Computed values

Task: estimate the r2SCAN+rVV10 result for C10H6Cl4CuF2N2 (P-1).
Answer: mean atomic volume 13 A^3/atom

Q: What does r2SCAN+rVV10 give for Cs2GeSe3 (C2/m)?
A: The mean atomic volume is 37 A^3/atom.

Q: What does r²SCAN give for Mg3Pt2Sn2 (P63/mmc)?
A: The mean atomic volume is 20 A^3/atom.

Q: What does r²SCAN give for Ba3Al4 (Immm)?
A: The mean atomic volume is 36 A^3/atom.

Task: estimate the r²SCAN result for PaFeH5 (Immm).
Answer: mean atomic volume 8 A^3/atom

Q: What does r²SCAN give for CaNiCuP2 (I-4m2)?
A: The mean atomic volume is 15 A^3/atom.

Task: estimate the r²SCAN result for Hf3ZrBi2P2 (P3m1).
Answer: mean atomic volume 21 A^3/atom

Task: estimate the r²SCAN result for Pt9CuGa2 (P4/mmm).
Answer: mean atomic volume 15 A^3/atom

Task: estimate the r²SCAN result for Sr2PtO4 (Pbam).
Answer: mean atomic volume 14 A^3/atom

Q: What does r2SCAN+U give for AgMnRhCl6 (P-31c)?
A: The mean atomic volume is 22 A^3/atom.

Task: estimate the r²SCAN result for Sr3Mg2Cu2P4 (P-3m1).
Answer: mean atomic volume 22 A^3/atom

Task: estimate the r²SCAN result for Ti2VAuN (P4/mmm).
Answer: mean atomic volume 14 A^3/atom